Computed values

r2SCAN+rVV10 predicts that CsSrBi (P4/nmm) has a m$_e$* of 0.20 m_0.

r2SCAN gives Ti$_2$(PO$_4$)$_2$(SeO$_4$) (Cc) a m$_e$* of 6.90 m_0.

r2SCAN+rVV10 gives C$_{14}$H$_{18}$Cl$_2$N$_6$O$_6$ (P$\bar{1}$) a m$_e$* of 6.60 m_0.

r2SCAN+rVV10 gives Gd6IrCl10 (P-1) a m$_e$* of 11.00 m_0.